Q: What does r2SCAN give for Hf2Au4N (#164) (no spin)?
A: The volume is 17 Å³/atom.

Task: estimate the r2SCAN result for PdZr2AsTe2 (#166).
Answer: calculated band gap 0.0 eV